Simulation summary

MACE-MPA-0 (machine-learned potential) predicts that monoclinic YAlTaNbO₈ [P2] (remark: doubtful: the cell and its end members may not have kept one structure) has an enthalpy of mixing ΔH_mix from the P2 end members Y₂TaNbO₈ and Al₂TaNbO₈ of 59.39 meV atom⁻¹.